Simulation summary

[rev-vdW-DF2] Ag1 Pd1 Zr1 (space group I4mm): density of states within about 0.2 eV of the Fermi level = 0.496 states/eV per atom, mean Fermi velocity = 4.364 10⁵ m/s
[DD-RSH-CAM] Br1 Cl4 Hf1 I1 Tl2 (space group Cm): computed band gap = 4.51 eV
[DFT-HSE06] Nb1 P1 Rh1 (space group Pnma): volume = 14.0 Å³/atom
[DFT-r2SCAN] CaC2-III (space group C2/m), N substituting for C (5-fold site), 1 in 16: substitution energy = -1.22 eV
[DFT-HSE06] C4 Si2 Ta3 Ti3 (space group P-3m1), neutral Ti_{Ta} defect (3-fold site), 48-atom cell, from the pure elements (remark: doubtful: it includes the strain energy of another functional's geometry): formation energy = -0.73 eV
[PET-OMAD-S+D3(BJ) (machine-learned potential)] C3 Ge4 Si1 (space group I-42m): volume = 13.7 Å³/atom
[MGGAC] Ga1 Mg3 Sn4 Sr2 (space group P-4m2), neutral Sr_{Mg} defect (5-fold site), 30-atom cell: density of states within about 0.4 eV of the Fermi level = 0.201 states/eV per atom
[HSE12] FrLuS2 (space group P63/mmc), (11-20) surface, 7.9 Å film: computed band gap = 3.44 eV
[DFT (LDA)] Ga1 Mg1 Pd2 (space group Fm-3m), (1 1 0) surface, 6.5 Å film: work function = 4.60 eV
[DFT-PBEsol] As1 Fr1 K2 (space group Fm-3m): lowest optical phonon at the zone centre (negative if imaginary) = 46.62 cm⁻¹
[HISS] Au1 Cu2 Mg1 (space group P4/mmm), neutral N_{i} defect, 32-atom cell: density of states within about 0.4 eV of the Fermi level = 0.239 states/eV per atom
[DFT-PBEsol] Co3Se4O10Cl2 (space group C2/m), neutral Se vacancy, 38-atom cell, from the pure elements: formation energy = 1.79 eV
[DFT-HSE06] B1 K2 Li1 O3 (space group C2), Be_{B} defect, 1 in 4: computed widest gap near the Fermi level = 3.140 eV, computed gap between filled and empty levels = 2.140 eV, net spin moment of the cell = 1 μB, largest spin moment on one atom = 0.490 μB
[DFT-HSE06] Br2 I1 Na1 (space group P63/mmc), (11-20) surface, 9.2 Å film: ionization energy = 6.79 eV
[DFT-r2SCAN] C4 Ge3 Si7 (space group P1), neutral Li_{i} defect, 28-atom cell, from the pure elements: formation energy = 1.01 eV
[DFT-r2SCAN] YWN3 (space group C2/c), (001) surface, 11.6 Å film: mean distance to the nearest neighbour = 1.926 Å, distance between the film's outermost nuclei = 10.78 Å, shortest distance between two atoms = 1.777 Å